ZnSe, Ti_Zn center, net charge +2 e by r2SCAN → avg. Bader charge (4 Se sites, 2.4 Å from defect center) -0.86 e, avg. Bader charge (11 Zn sites, 4.1 Å from defect center) 0.80 e